Formula & Space group & Method & Lattice energy (E$_{latt}$) [kJ mol⁻¹] \\
\hline
C$_2$H$_2$N$_6$ & P2$_1$/c, no. 14 & r2SCAN+rVV10 & 99.2 \\
AsN$_9$ & P2$_1$/c, no. 14 & r2SCAN+rVV10 & 105.4 \\
C$_6$H$_9$AsO$_6$ & R3c, no. 161 & r2SCAN+rVV10 & 119.9 \\